First-principles data

| Formula | System | Method | Remark | Result |
|---|---|---|---|---|
| Ni at the (10-12)[1-210] symmetric tilt grain boundary in hcp Ru | substituting for Ru, 5.84 solute atoms per nm² | r2SCAN | - | shortest Ni–Ru interatomic distance 2.46 Å; d_min(Ni-Ni) 2.70 Å; Ni solute Bader net charge 0.00 e; solute-induced expansion normal to the boundary (relative to the clean boundary) -0.22 Å |
| gallium zinc oxide (amorphous, 5 Ga per 1 Zn) | Ga atom (neighbours O at 1.78, 1.80 and 1.83 Å; nearest metal Ga at 2.77 Å; 1.9 Å from the defect) with the most spin in its sphere at an O vacancy (charge +1; the missing O was bonded to 2 Ga and 1 Zn; nearest metals Ga at 1.9 Å, Ga at 1.9 Å, Zn at 2.6 Å, Ga at 3.1 Å and Ga at 3.3 Å) | r2SCAN | a learned potential made the glass; this form is never the stable one in HSE06 | s-projected atomic spin population (PAW sphere) 0.037 electrons; p-orbital spin population in the atom's PAW sphere 0.084 electrons; nd↑ − nd↓ in the atom's PAW sphere 0.018 electrons |